Within r²SCAN-D4//ωB97X-D3(BJ), the gas-phase electron-impact dissociative ionization NbBr + e⁻ → Br⁺ + Nb + 2e⁻ (remark: not checked against measurements; includes a large, rough spin-orbit shift) is found to have a thermochemical threshold energy at 0 K of 15.73 eV.

Ni<sub>2</sub>Zn<sub>3</sub>Si (Fd-3m, cubic) (at the r2SCAN equilibrium geometry) was studied in PBEsol + Boltzmann transport with a constant mean free path (remark: the same calculation in r2SCAN missed its lab check), where its apparent carrier density from the size of the mean Hall coefficient at 295 K equals 2.85 ×10²² cm⁻³ and its Hall mobility at 295 K per nm of mean free path equals 1.73 cm²/(V s).

The reaction aniline → aniline* (which only swaps a proton with the surface) on amorphous HfO2 with 6.7 OH per nm² (1.19 nm² cell) was studied in optB88-vdW//r²SCAN+rVV10 (remark: r2SCAN+rVV10 missed its lab check on barriers; one patch of a glass that a learned potential made; the saddle may be that of another motion; the step only swaps a proton, and leaves the molecule whole), where its activation barrier (from the adsorbed state) equals 1.17 eV and its transition-state energy (relative to the separated reactants) equals -0.25 eV.

Within vdW-DF2, the clean W(110) surface with adsorbed CH3CO2H (intact molecule, surface coverage 0.88 nm^-2) (remark: at best metastable, as a reacted form is lower in r2SCAN+rVV10) is found to have a shortest bond from adsorbate C to surface W of 2.25 Å.